Computed values

When a Fe dopant on a Mo site (Fe_Mo) in 2H-MoS2 in #194 (sublattice concentration 1/8) is calculated with DFT-HSE06, the total magnetization of the cell is 2 μ_B and the maximum site-projected spin moment is 3.149 μ_B.